Within PBE, a substitutional Sb impurity at the Sn site (Sb(Sn)) in SnGe6Si (space group P3m1, trigonal) (substitution level 1/4) (remark: doubtful: it includes the strain energy of another functional's geometry) is found to have an energy of substitution of 0.33 eV.
Ga3As2Sb (010) (space group Cc, monoclinic) (slab thickness = 3.6 Å) was studied in PBEsol, where its ⟨d_NN⟩ equals 2.457 angstrom, its film thickness (nucleus to nucleus) equals 2.316 angstrom and its shortest nearest-neighbor distance equals 2.425 angstrom.